DFT results

DFT (LDA) run on CdI2-type SnSe2, -0.75% biaxial strain in the (10-10) plane (remark: doubtful) finished: hole mass (harmonic mean over directions) = 0.408 m_e
MS-B86bl run on Hf2TiSiO8 [P2/m, No. 10], at 6 GPa finished: hole mass (harmonic mean over directions) = 1.861 m_e